{"compound": "BiTlF6", "space_group": "#148", "system": "Sb replacing Bi, 1 out of 4", "method": "vdW-DF3-opt2", "energy of substitution [eV]": 0.56}
{"compound": "Zr3Ga5", "space_group": "Cmcm", "system": "(100) surface, 8.8 Å film", "method": "r²SCAN+SOC", "D(E) averaged from about 0.2 eV below to about 0.2 eV above EF [states/eV per atom]": 0.493}
{"compound": "trivanadium tetrasulfide (V3S4)", "space_group": "#12", "method": "r²SCAN", "remark": "not the ground state", "ΔHf [eV atom⁻¹]": -1.24}
{"compound": "Hf2TiIrO8", "system": "thin (010)-oriented layer, ~10 Å thick ({110} of the parent tetragonal lattice)", "method": "r²SCAN", "WF [eV]": 5.70}
{"compound": "Rh3NiAl4", "space_group": "#123", "system": "neutral antisite Rh on the Al sublattice (8-fold site), periodic cell with 32 atoms", "method": "HISS", "D(E) averaged from about 0.4 eV below to about 0.4 eV above EF [states/eV per atom]": 0.308}
{"compound": "MnBiNbO5", "space_group": "P1", "method": "PBEsol", "calculated largest gap near EF [eV]": 1.420, "calculated ε(lowest unoccupied) − ε(highest occupied) [eV]": 1.420}
{"compound": "La4Pt3Ni", "space_group": "#25", "system": "Au replacing Ni, 1 out of 4", "method": "HSE06", "remark": "doubtful: it includes the strain energy of another functional's geometry", "energy of substitution [eV]": -0.99}
{"compound": "V5Se4", "space_group": "I4/m", "system": "Sb substituting for V (12-fold site), 1 in 15", "method": "HSE06", "energy of substitution [eV]": 3.37}
{"compound": "LaTi2Rh2 (100) surface", "space_group": "#139", "system": "slab thickness = 8.5 Å", "method": "HSE06", "remark": "doubtful: it includes the strain energy of another functional's geometry", "surface energy γ [J/m2]": 1.67}
{"compound": "ZrHfSi2Bi2", "space_group": "#99", "method": "r²SCAN", "mean atomic volume [Å³ per atom]": 21.3}
{"compound": "Y3PtIn5", "space_group": "#157", "system": "Hg replacing In (9-fold site), 1 out of 15", "method": "r²SCAN", "D(E) averaged from about 0.4 eV below to about 0.4 eV above EF [states/eV per atom]": 0.298}
{"compound": "K2AlH5", "space_group": "#123", "system": "neutral vacant H site (2-fold site), periodic cell with 32 atoms", "method": "DD-RSH-CAM", "calculated ε(lowest unoccupied) − ε(highest occupied) [eV]": 2.192, "total spin moment ms of the cell [Bohr magnetons]": 1, "maximum local spin moment [Bohr magnetons]": 0.022}
{"compound": "BSe", "space_group": "R3m", "system": "sheet, 4 layers", "method": "TASK", "valence band maximum below the vacuum level [eV]": 5.22}
{"compound": "Li3Ba3SbBi2", "space_group": "#189", "method": "r²SCAN", "calculated E_gap [eV]": 0.95}
{"compound": "YInI6", "space_group": "C2", "system": "sheet, 1 layer", "method": "MS1", "valence band maximum below the vacuum level [eV]": 6.74}
{"compound": "TaWGe", "space_group": "#157", "system": "Nb replacing Ta, 1 out of 9", "method": "r²SCAN+SOC", "D(E) averaged from about 0.4 eV below to about 0.4 eV above EF [states/eV per atom]": 0.376}